Simulation summary

With r²SCAN, we obtain for ordered B-for-Si substitution (1 per 16 Si sites) in Si in Fd$\bar{3}$m (neutral Si$_{15}$B supercell, space group F$\bar{4}$3m, uniaxial tension along [111], all other stress components relaxed) a transverse strain along [1$\bar{1}$0] at 1% tensile strain of -0.2 %, a transverse strain along [1$\bar{1}$0] at 2.5% tensile strain of -0.5 %, a transverse strain along [1$\bar{1}$0] at 5% tensile strain of -1.0 %, a transverse strain along [1$\bar{1}$0] at 7.5% tensile strain of -1.4 %, a transverse strain along [1$\bar{1}$0] at 10% tensile strain of -1.7 % and a transverse strain along [1$\bar{1}$0] at 12.5% tensile strain of -1.8 %.